| Crystal | Space group | Case | Functional | Remark | Isotropic hyperfine constant a(²⁹Si) [MHz] | Silicon-29 dipolar hyperfine coupling constant (A∥ − A_iso)/2 [MHz] |
|---|---|---|---|---|---|---|
| diamond cubic silicon | - | Al_Si–Niᵢ center, charge 0, spin 1/2, about Cs symmetry, nucleus: Si with 1 Ni at 2.31 Å, 3 Si at 2.34 to 2.37 Å and 1 Al at 2.56 Å, 2.31 Å from the atom with the most spin, mean of 2 alike | HSE06 hybrid DFT | the isotropic part lacks core polarization | -5.01 | -11.0 |
| 4H-silicon carbide | No. 186 | P_Si–V_Si center, 4H polytype, charge -1, spin 1, on the hexagonal site of Si and the quasi-cubic site of Si, about Cs symmetry, nucleus: Si with 4 C at 1.82 to 1.92 Å, 3.68 Å from the atom with the most spin | r2SCAN on HSE06 geometries | the isotropic part lacks core polarization | 10.2 | 0.05 |
| β-silicon nitride | - | C_Si defect, charge -1, spin 1/2, about C1 symmetry, nucleus: Si with 4 N at 1.73 to 1.75 Å, 2.71 Å from the atom with the most spin | r2SCAN on HSE06 geometries | this charge is never the stable one; the isotropic part lacks core polarization | -25.6 | -2.43 |
| alpha-quartz silica | No. 154 | As_Si–Fᵢ center, charge -1, spin 1/2, about C1 symmetry, nucleus: Si with 4 O at 1.59 to 1.63 Å, 3.04 Å from the atom with the most spin | r2SCAN on HSE06 geometries | this charge is never the stable one; the isotropic part lacks core polarization | 8.61 | 0.59 |